Al4TeSe2S [P3m1] by PET-MAD-S 1.6+D3(BJ) (machine-learned potential) => isotropic shear modulus μ (Hill approximation) 17.06 GPa, Young's modulus (Voigt–Reuss–Hill average) 42.15 GPa, stiffness matrix element C11 93.37 GPa, stiffness matrix element C12 24.57 GPa, stiffness matrix element C13 7.69 GPa, stiffness matrix element C33 25.12 GPa
rock-salt tin(II) selenide [Fm-3m] by DFT (r2SCAN) => isotropic shear modulus μ (Hill approximation) 32.44 GPa, Young's modulus (Voigt–Reuss–Hill average) 81.19 GPa, stiffness matrix element C11 139.1 GPa, stiffness matrix element C12 12.01 GPa, stiffness matrix element C44 19.95 GPa, ν (Hill average) 0.251 [measured: SnSe (α, Pnma): shear modulus = 16 GPa, Young's modulus = 39 GPa, Poisson's ratio = 0.22]
Al2SeS [Pmn21] by PET-MAD-S 1.6 (machine-learned potential) => isotropic shear modulus μ (Hill approximation) 18.61 GPa, Young's modulus (Voigt–Reuss–Hill average) 48.02 GPa, ν (Hill average) 0.290, longitudinal wave velocity of the polycrystalline aggregate 4.760 km/s, S-wave velocity of the polycrystalline material 2.589 km/s, θD from elastic constants 295.4 K
chalcopyrite cadmium tin diphosphide, with the lattice vectors of CdSnAs2 by PET-OMAD-S (machine-learned potential) => isotropic shear modulus μ (Hill approximation) 28.90 GPa, Young's modulus (Voigt–Reuss–Hill average) 69.05 GPa, stiffness matrix element C11 65.19 GPa, stiffness matrix element C12 23.55 GPa, stiffness matrix element C13 24.24 GPa, stiffness matrix element C33 64.68 GPa
MgCdSSe [R3m] by DFT (LDA) => isotropic shear modulus μ (Hill approximation) 42.54 GPa, Young's modulus (Voigt–Reuss–Hill average) 108.4 GPa, stiffness matrix element C11 137.0 GPa, stiffness matrix element C12 48.85 GPa, stiffness matrix element C13 55.22 GPa
LiAgSe [F-43m] by MACE-MPA-0 (machine-learned potential) => isotropic shear modulus μ (Hill approximation) 14.52 GPa, Young's modulus (Voigt–Reuss–Hill average) 39.17 GPa, stiffness matrix element C11 61.06 GPa, stiffness matrix element C12 34.31 GPa, stiffness matrix element C44 15.34 GPa, ν (Hill average) 0.349
YSc5In2N8 [R3m] by SevenNet-l3i5+D3(BJ) (machine-learned potential) => isotropic shear modulus μ (Hill approximation) 109.3 GPa, Young's modulus (Voigt–Reuss–Hill average) 275.6 GPa, stiffness matrix element C11 350.3 GPa, stiffness matrix element C12 119.3 GPa, stiffness matrix element C13 111.7 GPa, stiffness matrix element C33 341.3 GPa
GaAl2BN4 [Aem2] by PET-OMat-S (machine-learned potential) => isotropic shear modulus μ (Hill approximation) 146.5 GPa, Young's modulus (Voigt–Reuss–Hill average) 358.3 GPa, Γ-point frequency of the computational cell's topmost phonon branch 843.1 cm⁻¹, ΔE relative to the I-4 configuration 1.153 meV per atom
HfWCN [P4/mmm] by PET-MAD-S 1.6 (machine-learned potential) => isotropic shear modulus μ (Hill approximation) 119.6 GPa, Young's modulus (Voigt–Reuss–Hill average) 312.4 GPa, stiffness matrix element C11 485.9 GPa, stiffness matrix element C12 289.4 GPa, stiffness matrix element C13 93.25 GPa, stiffness matrix element C33 506.5 GPa
Co2NiCu [I4/mmm] by PET-OMat-S (machine-learned potential) => isotropic shear modulus μ (Hill approximation) 71.90 GPa, Young's modulus (Voigt–Reuss–Hill average) 190.7 GPa, stiffness matrix element C11 233.8 GPa, stiffness matrix element C12 181.9 GPa, stiffness matrix element C13 143.0 GPa, stiffness matrix element C33 244.3 GPa
ThZr2O6 [C2/m] by MACE-MPA-0 (machine-learned potential) => isotropic shear modulus μ (Hill approximation) 57.58 GPa, Young's modulus (Voigt–Reuss–Hill average) 150.4 GPa, ν (Hill average) 0.306, longitudinal wave velocity of the polycrystalline aggregate 5.766 km/s, S-wave velocity of the polycrystalline material 3.049 km/s, θD from elastic constants 409.6 K
LiNi3Cu3Ge [Amm2] by MACE-MPA-0 (machine-learned potential) => isotropic shear modulus μ (Hill approximation) 42.40 GPa, Young's modulus (Voigt–Reuss–Hill average) 114.4 GPa, ν (Hill average) 0.349, longitudinal wave velocity of the polycrystalline aggregate 4.804 km/s, S-wave velocity of the polycrystalline material 2.314 km/s, θD from elastic constants 341.2 K
Ga3P2As [Imm2] by GFN1-xTB (tight binding) => isotropic shear modulus μ (Hill approximation) 35.00 GPa, Young's modulus (Voigt–Reuss–Hill average) 89.00 GPa, ν (Hill average) 0.272, HV (empirical estimate) 5.285 GPa, longitudinal wave velocity of the polycrystalline aggregate 5.169 km/s, S-wave velocity of the polycrystalline material 2.895 km/s
CoIrGeSi [Pmn21] by MACE-MPA-0 (machine-learned potential) => isotropic shear modulus μ (Hill approximation) 78.50 GPa, Young's modulus (Voigt–Reuss–Hill average) 204.6 GPa, ν (Hill average) 0.303, longitudinal wave velocity of the polycrystalline aggregate 5.160 km/s, S-wave velocity of the polycrystalline material 2.743 km/s, θD from elastic constants 378.6 K
rhombohedral tin monotelluride by DFT (PBEsol) => isotropic shear modulus μ (Hill approximation) 30.59 GPa, Young's modulus (Voigt–Reuss–Hill average) 75.94 GPa, stiffness matrix element C11 88.19 GPa, stiffness matrix element C12 20.43 GPa, stiffness matrix element C13 38.16 GPa, stiffness matrix element C33 70.41 GPa [measured: SnTe (Fm-3m): shear modulus = 19.7 GPa (ultrasonic pulse echo), Young's modulus = 51.2 GPa (ultrasonic pulse echo)]
face-centered cubic elemental silver by PET-OMat-S (machine-learned potential) => isotropic shear modulus μ (Hill approximation) 21.85 GPa, Young's modulus (Voigt–Reuss–Hill average) 60.51 GPa, stiffness matrix element C11 102.4 GPa, stiffness matrix element C12 79.86 GPa, stiffness matrix element C44 33.95 GPa, ν (Hill average) 0.385 [measured: shear modulus = 29 GPa (polycrystal, cast block, average over directions, torsion), Young's modulus = 79 GPa (fcc), C11 = 122 GPa (cubic, 298 K), C12 = 90 GPa (fcc, single crystal), C44 = 44.8 GPa (single crystal, 293 K, ultrasonic), Poisson's ratio = 0.37 (fcc, annealed)]